* unfunctionalized (10-10) face of ZnO in the wurtzite structure, Hf atom (in Cl3Hf; bonded to 3 Cl, and to 2 O of the surface) of the adsorbed product of the step HfCl4 → HfCl3* + Cl*, at a coverage of 0.75/nm²: r²SCAN ΔSCF on r²SCAN+rVV10 geometries (remark: not checked against measurements; the product may have lower forms; less sure, as electrons probably drifted into a level that the hole pulls down; less sure for a transition metal in a compound) core-level Hf 4f7/2 binding-energy shift (relative to Hf bonded to 4 Cl in gaseous HfCl4) -1.63 eV, final-state (screening) part of the Hf 4f7/2 shift (relative to Hf bonded to 4 Cl in gaseous HfCl4) -1.37 eV
* gaseous tris(tert-butyl)aluminium (Al(tBu)3), Al atom (bonded to 3 C), free molecule: r²SCAN+rVV10 bond length Al-C 2.00 Å
* YZn12 (I4/mmm), r2SCAN-relaxed structure: r²SCAN + Boltzmann transport with a constant mean free path (remark: this method missed its lab check; the mean Hall coefficient's sign depends on the scattering that is assumed; the bands' parts of the mean Hall coefficient nearly cancel, so unequal scattering could change even its sign) ordinary weak-field Hall coefficient at 295 K (negative if electron-like) (field along a) -0.480 ×10⁻¹⁰ m³/C, ordinary weak-field Hall coefficient at 295 K (negative if electron-like) (field along c) 4.48 ×10⁻¹⁰ m³/C, ordinary weak-field Hall coefficient at 295 K (negative if electron-like) (averaged over directions) 1.17 ×10⁻¹⁰ m³/C
* wurtzite AlN with Mg on 12.5% of the cation sites and Ge on 12.5% of the cation sites, stress-free, one quasi-random Al36Mg6Ge6N48 cell: hybrid DFT (HSE06) (remark: the same calculation in r2SCAN+rVV10 missed its lab check) optical permittivity perpendicular to c 4.28, optical permittivity along c 4.45
* reduced-density amorphous InGaZnO4 (ρ = 5.53 g cm⁻³), Ga atom (neighbours O at 1.80, 1.82 and 1.86 Å; H at 1.69 Å; nearest metal Ga at 3.15 Å; 1.69 Å from the defect) at an O vacancy holding one H (charge -1; as H on metal; the missing O was bonded to 3 In and 1 Ga; nearest metals Zn at 1.4 Å, In at 1.8 Å, In at 2.3 Å, Ga at 3.0 Å and Ga at 3.5 Å): HSE06 ΔSCF on r²SCAN geometries (remark: not checked against measurements; a learned potential made the glass; metals trap two of the electrons, and in HSE06 such forms are almost never as stable as charge +1; includes a lasting rearrangement of the glass; without the cell's charged background, about 0.2 eV higher per unit of positive charge) core-level Ga 2p binding-energy shift (relative to its element's mean in the defect-free film) 0.07 eV
* 5-atom Ag cluster on TiN(111) terminated by a complete F layer at the positions of the next N layer, not reacted with the substrate: DFT-PBEsol (remark: the same calculation in r2SCAN+rVV10 missed its lab check; a larger cell may hold a lower, longer shape; the program warned about an electronic state; an idealized termination) energy of the heaped or upright form less the flat-lying form -0.03 eV
* Si2N2O, N knock-on, sinoite phase, lattice parameters c < b < a, knock-on atom bound to 3 Si, supercell of 200 atoms at 0 K, launched with 17.2 eV in the [0.34 0.45 -1] direction, 51° from head-on toward a bonded neighbour, Si atom 1.1 Å ahead and 1.3 Å off the launch line, single run: DFT (r2SCAN) (remark: not checked against measurements) potential energy over the perfect crystal's (at the trajectory's highest frame) 15.00 eV
* Ni(Me-amd)2 adsorbed on Si-terminated NiSi2(111), Me-amd: N,N'-dimethylacetamidinate: detailed balance with unit sticking on optB88-vdW//rev-vdW-DF2 (remark: the same calculation in rev-vdW-DF2 missed its lab check on binding energies) log10 of the desorption rate constant in s⁻¹ (200 °C) -21.4, log10 of the desorption rate constant in s⁻¹ (300 °C) -14.0, log10 of the desorption rate constant in s⁻¹ (400 °C) -8.8